Calculated properties

According to collision-limit rate theory on r2SCAN-D4//ωB97X-D3(BJ), the silyl-transfer reaction ScBr₃ + SiH₂Cl₂ → Sc(SiHCl₂)Br₂ + HBr in the gas phase (remark: not checked against measurements; no saddle was found, and the real rate may be far lower) has a log10 of an upper bound on the rate constant in cm³ molecule⁻¹ s⁻¹ (100 °C, high-pressure limit) of -31.3, a log10 of an upper bound on the rate constant in cm³ molecule⁻¹ s⁻¹ (200 °C, high-pressure limit) of -26.8, a log10 of an upper bound on the rate constant in cm³ molecule⁻¹ s⁻¹ (300 °C, high-pressure limit) of -23.8 and a log10 of an upper bound on the rate constant in cm³ molecule⁻¹ s⁻¹ (400 °C, high-pressure limit) of -21.6.
According to r2SCAN ΔSCF, an O atom (neighbours Ga at 1.84 Å (which has 4 O), Ga at 1.90 Å (4 O), Ga at 2.01 Å (5 O); 3.74 Å from the defect) at interstitial H (charge -1; as H on metal; nearest metals Ga at 1.5 Å, Ga at 1.9 Å, Ga at 2.9 Å, Ga at 3.2 Å and Ga at 3.3 Å) in amorphous Ga2O3 (remark: not checked against measurements; a learned potential made the glass; usually not the lowest form at this charge; without the cell's charged background, about 0.2 eV higher per unit of positive charge) has a core-level O 1s binding-energy shift (relative to its element's mean in the defect-free film) of -0.01 eV.